| Formula | Space group | System | measured | Functional | Theoretical VBM–CBM gap [eV] |
|---|---|---|---|---|---|
| tetragonal lithium hexafluoromanganate(IV) (Li2MnF6) | P42/mnm, tetragonal | - | - | HSE03 | 4.74 |
| trigonal titanium(IV) oxide (TiO2) | P3121, trigonal | under biaxial strain of -1% in the (0001) plane | unstrained TiO2 (phase not stated): band gap = 3.0 eV (298 K) | GFN1-xTB (tight binding) | 3.13 |